tetragonal ordered AlSb0.5As0.5 (P-4m2) was studied in WC, where its mixing enthalpy with respect to F-43m AlAs and F-43m AlSb equals 31.32 meV per atom.